At the HISS level, the B-vacancy pair (BC–VSi) in 4H-SiC (on the hexagonal site of Si and the quasi-cubic site of C, magnetic moment 1 μB at charge +2 and 0 μB at charge +1, metastable configuration at charge +1) (remark: it has rearranged away from the named sites; a lower state was found; one charge is never the lowest (negative U); the same atoms are lower as another defect) shows a total mass-weighted distortion ΔQ (+2/+1) of 0.93 amu^½ Å and a peak atomic displacement for the +2/+1 charge-state pair of 0.10 Å.
At the HISS level, the C-N pair (CSi–NSi) in diamond cubic Si (overall spin moment 1 μB when the defect charge is 0, 0 μB when it is -1) shows a total mass-weighted distortion ΔQ (0/-1) of 0.94 amu^½ Å and a peak atomic displacement for the 0/-1 charge-state pair of 0.07 Å.